Computed values

Compound  Space group  Method  Cell volume per atom [Å³/atom]
Zn2RhNi6  C2/m  DFT-r2SCAN  11.4